{"compound": "ordered ScIn₀.₅Ga₀.₅O₃", "space_group": "No. 146", "system": "R3 ordering, 100% unlike pairs", "method": "PBE", "theoretical E_gap [eV]": 3.04}
{"compound": "LaScO₃ (lanthanum scandium oxide)", "space_group": "No. 156", "method": "mBJ", "remark": "doubtful", "CBM effective mass [m_e]": 1.48}